Calculated properties

| formula | symmetry | method | result |
|---|---|---|---|
| C10H14CoN4O8 | P-1 | r2SCAN+rVV10 | mean spins with what they induce (Co) 3 μB |
| Ho2SiO5 | P2_1/c | r²SCAN | mean electron effective mass 0.70 electron masses |
| ZrSc3 | Pmmn | r²SCAN | formation energy 0.0 eV per atom |
| wurtzstannite CdCu2GeS4 | - | r2SCAN shifted to the HSE06 gap | refractive index at 589 nm (along a) 2.77; refractive index at 589 nm (along b) 2.96; refractive index at 589 nm (along c) 2.98 |
| InZnPtPd | F-43m | r²SCAN | interband ε2 (0.5 eV) 42; interband ε2 (0.75 eV) 12; interband ε2 (1 eV) 4.7; interband ε2 (1.25 eV) 2.6; interband ε2 (1.5 eV) 2.4; interband ε2 (2 eV) 4.3 |
| BaScSe2F | P4/mmm | HSE06 | computed least direct gap 2.09 eV; computed band gap with spin-orbit coupling 1.80 eV |
| Sn3InRh2Ca2 | Cm | r²SCAN | interband ε2 (3 eV) 11; interband ε2 (5 eV) 7.8 |
| ThSi2-type YSi2 | I41/amd | r²SCAN | resistivity times mean free path along worst axis 13.8 ×10⁻¹⁶ Ω m² |